Calculated properties

WRuB4 (space group P-6m2) / DFT (r2SCAN) / shear modulus: 223 GPa / tensile modulus: 540 GPa
KGd3O2NI3 (space group Fmmm) / r2SCAN+rVV10 / theoretical density: 5.88 g/cm^3 / E_hull (compound itself excluded from the hull): 48 meV/atom / cohesive energy E_c: 5.31 eV/atom
Be2TeSe (space group I-42d) / DFT (r2SCAN) / formation energy: -0.67 eV/atom
normal spinel magnesium aluminate / DD-RSH-CAM / computed VBM–CBM gap: 9.32 eV
intermetallic Nb7Pd4Pt12Au4 (space group C2/m) / DFT (r2SCAN) / theoretical density: 16.22 g/cm^3 / E_hull (compound itself excluded from the hull): 9 meV/atom / cohesive energy E_c: 5.90 eV/atom / DOS at E_F: 0.47 per eV per atom
HfTaTc2 (space group Fm-3m), (211) surface / DFT (r2SCAN) / γ_surf: 3.05 J m-2
cesium protactinium oxide (CsPaO3) (space group Pm-3m) / r2SCAN+rVV10 / theoretical density: 7.94 g/cm^3 / E_hull (compound itself excluded from the hull): -138 meV/atom / cohesive energy E_c: 6.59 eV/atom
titanium gold oxide (Ti2AuO) (space group P6_3/mmc), (10-11)-oriented surface / DFT (r2SCAN) / γ_surf: 1.25 J m-2
neodymium thorium ruthenium oxide (Nd7ThRu8O24) (space group Pm) / DFT (r2SCAN) / shear modulus: 60 GPa / tensile modulus: 163 GPa
titanium niobium oxide (Ti3NbO6) (space group R3), (2-1-13)-oriented surface / DFT (r2SCAN) / γ_surf: 1.48 J m-2
Co6InSnC2 (space group Fm-3m) / DFT (r2SCAN) / computed VBM–CBM gap: 0.00 eV
Hg10GeTcSe4S8 (space group P1) / hybrid DFT (HSE06) / computed VBM–CBM gap: 0.94 eV